First-principles data

compound  space group  theory  states at the Fermi level [per eV per atom]
CaAg5  F-43m, #216  r2SCAN  0.38